First-principles data

DFT (r2SCAN) gives DyAl2 (Fd-3m, No. 227) an ε2 at 0.5 eV excluding the intraband (Drude) term of 52, an ε2 at 0.75 eV excluding the intraband (Drude) term of 35, an ε2 at 1 eV excluding the intraband (Drude) term of 29, an ε2 at 1.25 eV excluding the intraband (Drude) term of 25, an ε2 at 1.5 eV excluding the intraband (Drude) term of 30 and an ε2 at 2 eV excluding the intraband (Drude) term of 37.
DFT (r2SCAN) gives LiYPd2P2 (P-3m1, No. 164) an ε2 at 3 eV excluding the intraband (Drude) term of 6.6 and an ε2 at 5 eV excluding the intraband (Drude) term of 8.0.
DFT (r2SCAN) predicts that TaNi4Au (F-43m, No. 216) has an ε2 at 3 eV excluding the intraband (Drude) term of 20 and an ε2 at 5 eV excluding the intraband (Drude) term of 7.8.
r²SCAN+rVV10 gives La8SbP3Te4 (R-3m, No. 166) an ε2 at 3 eV excluding the intraband (Drude) term of 6.8 and an ε2 at 5 eV excluding the intraband (Drude) term of 8.4.
DFT (r2SCAN) predicts that ScIr5 (Cmmm, No. 65) has an ε2 at 3 eV excluding the intraband (Drude) term of 24 and an ε2 at 5 eV excluding the intraband (Drude) term of 9.3.
DFT (r2SCAN) predicts that Y4AuSeS2 (P2/m) has an ε2 at 0.5 eV excluding the intraband (Drude) term of 38, an ε2 at 0.75 eV excluding the intraband (Drude) term of 30, an ε2 at 1 eV excluding the intraband (Drude) term of 26, an ε2 at 1.25 eV excluding the intraband (Drude) term of 17, an ε2 at 1.5 eV excluding the intraband (Drude) term of 13 and an ε2 at 2 eV excluding the intraband (Drude) term of 9.4.
r²SCAN+rVV10 gives Y8Ge3Te5 (R-3m) an ε2 at 0.5 eV excluding the intraband (Drude) term of 5.9, an ε2 at 0.75 eV excluding the intraband (Drude) term of 1.2, an ε2 at 1 eV excluding the intraband (Drude) term of 1.3, an ε2 at 1.25 eV excluding the intraband (Drude) term of 5.0, an ε2 at 1.5 eV excluding the intraband (Drude) term of 8.8 and an ε2 at 2 eV excluding the intraband (Drude) term of 11.
DFT (r2SCAN) predicts that HfTaAlC (P-6m2, No. 187) has an ε2 at 0.5 eV excluding the intraband (Drude) term of 25, an ε2 at 0.75 eV excluding the intraband (Drude) term of 24, an ε2 at 1 eV excluding the intraband (Drude) term of 32, an ε2 at 1.25 eV excluding the intraband (Drude) term of 31, an ε2 at 1.5 eV excluding the intraband (Drude) term of 26 and an ε2 at 2 eV excluding the intraband (Drude) term of 15.
DFT (r2SCAN) gives MnAl2Si (P63/mmc) an ε2 at 3 eV excluding the intraband (Drude) term of 12 and an ε2 at 5 eV excluding the intraband (Drude) term of 24.
DFT (r2SCAN) gives Ba2Zn3In4Al (P-4m2, No. 115) an ε2 at 0.5 eV excluding the intraband (Drude) term of 56, an ε2 at 0.75 eV excluding the intraband (Drude) term of 23, an ε2 at 1 eV excluding the intraband (Drude) term of 15, an ε2 at 1.25 eV excluding the intraband (Drude) term of 15, an ε2 at 1.5 eV excluding the intraband (Drude) term of 20 and an ε2 at 2 eV excluding the intraband (Drude) term of 20.
DFT (r2SCAN) gives DyMn6Ge6 (P6/mmm, No. 191) an ε2 at 3 eV excluding the intraband (Drude) term of 18 and an ε2 at 5 eV excluding the intraband (Drude) term of 13.
DFT (r2SCAN) gives CoGaGe (F-43m, No. 216) an ε2 at 3 eV excluding the intraband (Drude) term of 16 and an ε2 at 5 eV excluding the intraband (Drude) term of 15.
DFT (r2SCAN) predicts that La8Ag2Zn (C2/m) has an ε2 at 0.5 eV excluding the intraband (Drude) term of 92, an ε2 at 0.75 eV excluding the intraband (Drude) term of 62, an ε2 at 1 eV excluding the intraband (Drude) term of 48, an ε2 at 1.25 eV excluding the intraband (Drude) term of 40, an ε2 at 1.5 eV excluding the intraband (Drude) term of 32 and an ε2 at 2 eV excluding the intraband (Drude) term of 21.
DFT (r2SCAN) predicts that Ba2In3Ga4Al (P-4m2, No. 115) has an ε2 at 3 eV excluding the intraband (Drude) term of 15 and an ε2 at 5 eV excluding the intraband (Drude) term of 4.8.
DFT (r2SCAN) predicts that ScNbNi4Al2 (P4/mmm, No. 123) has an ε2 at 3 eV excluding the intraband (Drude) term of 15 and an ε2 at 5 eV excluding the intraband (Drude) term of 10.
r²SCAN+rVV10 predicts that Nb2WS6 (C2/m, No. 12) has an ε2 at 0.5 eV excluding the intraband (Drude) term of 13, an ε2 at 0.75 eV excluding the intraband (Drude) term of 8.9, an ε2 at 1 eV excluding the intraband (Drude) term of 8.2, an ε2 at 1.25 eV excluding the intraband (Drude) term of 9.6, an ε2 at 1.5 eV excluding the intraband (Drude) term of 8.5 and an ε2 at 2 eV excluding the intraband (Drude) term of 15.